Compound & Case & Theory & Remark & Log10 of the equilibrium fractional coverage by the intact molecule, ignoring reactions (250 °C) \\
\hline
clean Cu(111) & trimethylaluminium adsorbed on a full inhibitor layer of acetic acid (bound by AcOH → C2H3O2* + ½ H2; 6.7 per nm²), less one molecule per cell,, at a gas pressure of 10 Pa, in a 1.48 nm² simulation cell & transition-state theory on r2SCAN+rVV10 & not checked against measurements; the inhibitors move aside, over an unknown barrier; with estimated vibrations & -1.2 \\